First-principles data

formula & space group & system & theory & result \\
\hline
ordered Sn$_{0.5}$Ge$_{1.5}$Pb$_3$ & I-4m2, no. 119 & biaxial ε$_∥$ = +1.5%, (001) plane & v2-sregTM & electronic DOS in a window of about ±0.2 eV centered on the Fermi energy 0.229 states/eV per atom \\
TaRu2Al5 & I4/mmm & at 6 GPa & HSE & electronic DOS in a window of about ±0.2 eV centered on the Fermi energy 0.484 states/eV per atom; modulus of rigidity (Hill average) 105.8 GPa; E$_{Hill}$ 265.5 GPa; stiffness matrix element C11 343.9 GPa; stiffness matrix element C12 107.4 GPa; stiffness matrix element C13 121.5 GPa \\